Ru-Rh-Pt compound RuRh2Pt [I4/mmm], (1 0 0) facet, 9.5 Å thick layer by DFT (LDA) (remark: doubtful: it includes the strain energy of another functional's geometry) -> surface energy σ 3.22 J/m2
V-Co compound V11Co [Immm], (0 0 1) facet, 18.4 Å thick layer by DFT (r2SCAN) -> surface energy σ 2.91 J/m2
NbMn4P2 (niobium manganese phosphide) [P4_2/mnm], (1 0 0) facet, 6.7 Å thick layer by DFT (PBEsol) (remark: doubtful) -> surface energy σ 2.56 J/m2
(0 0 1) RbS2Sb surface [P-1], 11.5 Å thick layer by vdW-DF-cx (remark: doubtful: it includes the strain energy of another functional's geometry) -> surface energy σ 0.29 J/m2
Ga2Al [P4/mmm], (001) surface, 6.1 Å film by hybrid DFT (HSE06) (remark: doubtful: it includes the strain energy of another functional's geometry) -> surface energy σ 0.54 J/m2
Sr-Au-Bi compound SrAuBi [F-43m], (1 1 0) facet, 12.5 Å thick layer by hybrid DFT (HSE06) (remark: doubtful: it includes the strain energy of another functional's geometry) -> surface energy σ 0.49 J/m2
Ca2SnO4 (calcium tin oxide) [Pbam], (1 0 0) facet, 11.5 Å thick layer by rigid-ion Morse (force field) -> surface energy σ 1.69 J/m2
Sn-Au compound SnAu [Pm-3m], (1 1 0) facet, 12.3 Å thick layer by MS0 (remark: doubtful: it includes the strain energy of another functional's geometry) -> surface energy σ 0.41 J/m2
La2PtPd2 [Immm], (001) surface, 8.0 Å film by HSE12s+SOC (remark: doubtful: it includes the strain energy of another functional's geometry) -> surface energy σ 1.37 J/m2
La2AlSi (lanthanum aluminum silicide) [Amm2], (0 1 0) facet, 11.2 Å thick layer by DFT (LDA) (remark: doubtful: it includes the strain energy of another functional's geometry) -> surface energy σ 1.23 J/m2
Cs3AuGe4 (cesium gold germanide) [Pmmn], (1 0 0) facet, 7.1 Å thick layer by DFT (r2SCAN) -> surface energy σ 0.26 J/m2
CaZn3Ge2 (calcium zinc germanide) [C2/m], (1 0 0) facet, 7.2 Å thick layer by vdW-DF3-opt2 (remark: doubtful: it includes the strain energy of another functional's geometry) -> surface energy σ 0.87 J/m2
Hf-Mo-Pd compound Hf3Mo2Pd [Cmmm], (0 1 0) facet, 6.9 Å thick layer by DFT (PBEsol) -> surface energy σ 2.67 J/m2
Pt2PdGe4 (platinum palladium germanide) [R-3m], (11-20) facet, 4.0 Å thick layer by MS-PBEl (remark: doubtful: it includes the strain energy of another functional's geometry) -> surface energy σ 0.92 J/m2
Nb-W-Pd compound Nb6WPd [I4/mmm], (1 0 0) facet, 9.2 Å thick layer by DFT (r2SCAN) -> surface energy σ 2.38 J/m2
Ba-Mg-Sn compound BaMg2Sn2 [P4/nmm], (1 0 0) facet, 9.7 Å thick layer by r2SCAN+rVV10 -> surface energy σ 0.83 J/m2